DFT results

formula, case, functional, remark, absolute IR intensity A per cell (E-field perpendicular to the surface) [km/mol]
(101) surface of α-cristobalite SiO2 with 4.9 Q³ silanols/nm², "band of the scissor of CH2 bonded to two C (mixed with the bend of CH bonded to two C and Ir; C-C stretch of CH bonded to two C and Ir; 3 modes per cell) at the reacting site after the step O-H* + Ir(MeCp)(chd) → O-Ir(chd)* + MeCpH (chd = 1,3-cyclohexadiene), cell covering 1.6 square nanometres", DFT-PBEsol, not checked against measurements; the product may have lower forms, 1.2